Calculated properties

formula, space group, theory, photon energy at which the direct absorption coefficient reaches 1 μm⁻¹ [eV], computed energy difference ΔE (absorption onset minus band gap) [eV], photon energy at which the direct absorption coefficient reaches 10 μm⁻¹ [eV], coefficient of direct absorption for 589 nm light [per μm], ideal PCE at 0.5 μm absorber thickness (direct transitions only) [%]
(NH4)3P3O6N3H3·H2O, P21, r2SCAN+rVV10 shifted to the HSE06 gap, 7.84, 1.38, 8.45, 0.00, 0.0
tetragonal Cl1 Cs2 H1 S1, "P4/nmm, tetragonal", r2SCAN+rVV10 shifted to the HSE06 gap, 5.50, 0.50, 6.11, 0.00, 0.0